{"formula": "Sn3S2Se4", "case": "Sn_{Se} (q = 0) (site 2 of 2) in a sheet, supercell of 27 atoms", "xc": "LDA", "remark": "doubtful", "EA [eV]": 5.05}
{"formula": "VMoO5(0 1 0) slab", "sg": "Cm", "case": "thickness t = 7.4 Å", "xc": "BLYP", "EA [eV]": 4.78}
{"formula": "WMoS4", "sg": "Cmm2", "case": "two-dimensional (2D) nanosheet, N = 2 layers", "xc": "BEEF-vdW", "EA [eV]": 4.43}
{"formula": "SrPtPoO6(11-20) slab", "sg": "P312", "case": "thickness t = 8.1 Å", "xc": "HSE06", "EA [eV]": 5.38}
{"formula": "InGa4AsSb4", "sg": "R3m", "case": "(11-20) surface, 8.6 Å film", "xc": "BEEF-vdW", "EA [eV]": 4.17}
{"formula": "K2NaCrF6(1 1 0) slab", "sg": "Fm-3m", "case": "thickness t = 11.7 Å", "xc": "N12", "EA [eV]": 2.78}
{"formula": "SnZnSe2", "sg": "P63mc", "case": "sheet, 2 layers", "xc": "HISS", "remark": "doubtful", "EA [eV]": 5.92}
{"formula": "SrCa4O5", "sg": "C2/m", "case": "(010) surface, 5.1 Å film", "xc": "HSE06", "EA [eV]": 1.44}
{"formula": "Mg2GeO4(0 1 0) slab", "sg": "Pbam", "case": "thickness t = 9.0 Å", "xc": "r²SCAN", "EA [eV]": 2.78}
{"formula": "Fr5AuBr4(1 0 0) slab", "sg": "I4/mmm", "case": "thickness t = 10.3 Å", "xc": "HISS", "EA [eV]": 1.54}
{"formula": "MgBeZn2O4(1 0 0) slab", "sg": "I-42m", "case": "thickness t = 11.0 Å", "xc": "BEEF-vdW", "EA [eV]": 5.64}
{"formula": "CaI2", "case": "Se substituting for I in a sheet, 1 in 24", "xc": "HSE06", "remark": "doubtful", "EA [eV]": 5.54}
{"formula": "BeCdSe2", "sg": "Pmn21", "case": "(100) surface, 11.7 Å film", "xc": "r2SCAN+SOC", "EA [eV]": 3.58}
{"formula": "orthorhombic YInO3(1 0 0) slab", "case": "thickness t = 11.6 Å", "xc": "vdW-DF-cx", "EA [eV]": 3.99}
{"formula": "Sb2OSSe", "sg": "C2/m", "case": "two-dimensional (2D) nanosheet, 1 layer thick", "xc": "LDA", "EA [eV]": 3.61}
{"formula": "RbCdInCl6", "sg": "P312", "case": "(11-20) surface, 10.0 Å film", "xc": "HSE06", "EA [eV]": 3.67}
{"formula": "Bi4Sb2Se4Te5", "sg": "Cm", "case": "two-dimensional (2D) nanosheet, 1 layer thick", "xc": "r2SCAN+D3(BJ)", "remark": "doubtful", "EA [eV]": 4.51}
{"formula": "BiSbSe2Te", "sg": "P21/m", "case": "sheet, 1 layer", "xc": "LDA", "EA [eV]": 4.93}
{"formula": "MgCN2(0 1 0) slab", "sg": "Pnma", "case": "thickness t = 8.1 Å", "xc": "HSE06", "EA [eV]": 1.46}
{"formula": "InAl2P3(0 1 0) slab", "sg": "Cc", "case": "thickness t = 17.8 Å", "xc": "rVV10", "EA [eV]": 4.28}
{"formula": "Rb2AgNbS4(0 1 0) slab", "sg": "Fddd", "case": "thickness t = 10.1 Å", "xc": "rev-vdW-DF2", "EA [eV]": 3.60}
{"formula": "Ag2CuInS4(1 0 0) slab", "sg": "I-4", "case": "thickness t = 5.6 Å", "xc": "PBEsol", "EA [eV]": 4.44}
{"formula": "Li2TiO3(0 1 0) slab", "sg": "C2/c", "case": "thickness t = 12.8 Å", "xc": "PBEsol", "EA [eV]": 4.51}
{"formula": "Li2TiN2(11-20) slab", "sg": "P-3m1", "case": "thickness t = 4.6 Å", "xc": "HSE12s", "EA [eV]": 2.20}